Calculated properties

Compound  Space group  System  Functional  Remark  Site spin magnetisation (Voronoi-cell integration) [electrons]
zinc-blende indium monophosphide  #216  Fe_In, charge -1, spin 2, about D2d symmetry, nucleus: P with 1 Fe at 2.43 Å and 3 In at 2.54 to 2.55 Å, 2.43 Å from the atom with the most spin, mean of 4 alike  PBEsol on HSE06 geometries  a mean over unlike nuclei or directions; another electronic state than HSE06's  0.070